an unsupported 6-cation-layer HfO₂ (101) slab cleaved from the tetragonal P42/nmc phase (indexed on a 3.6 × 3.6 × 5.2 Å cell, bare, doped with 1 N for O and 1 F for O per 45 Å² cell, dopants in the second cation layer) was studied in r2SCAN+rVV10 (remark: not checked against measurements; includes the doped film's leaving its phase), where its solution energy (taking up HF and NH3 and giving off H2O) equals 0.948 eV per N and its change in vacuum-level discontinuity on dopant incorporation (surface near the dopants minus remote surface) equals -2.39 eV.
Within r2SCAN+rVV10, a polar o-phase (Pca21) ZrO₂ (100) film with 6 layers of metal ions and vacuum on both sides (polar axis c, 1×2 cell, bare, doped with 2 N for O and 1 O vacancy per 51 Å² cell, dopants in the second cation layer) (remark: not checked against measurements; the doped film is only metastable) is found to have a reaction energy for N doping by NH₃ with H₂O given off of 3.120 eV per N and a change in vacuum-level discontinuity on dopant incorporation (surface near the dopants minus remote surface) of 0.18 eV.
a polar o-phase (Pca21) Hf₀.₅Zr₀.₅O₂ (100) film with 6 layers of metal ions and vacuum on both sides (polar axis c, Hf and Zr in alternate planes, 1×2 cell, bare, doped with 2 N for O and 1 O vacancy per 51 Å² cell, dopants in the outermost cation layer at the face with the lower vacuum level before doping) was studied in PBEsol on r2SCAN+rVV10 geometries (remark: not checked against measurements; the doped film is only metastable), where its reaction energy for N doping by NH₃ with H₂O given off equals 2.565 eV per N and its vacuum-level offset relative to its undoped value (high-E_vac face minus low-E_vac face, labelled prior to doping) equals -0.10 eV.